We ran DFT (PBEsol) on ZnMgO₂ in Cm, monoclinic and found that its lowest ω_opt(Γ) (< 0 if imaginary) is 106.3 1/cm.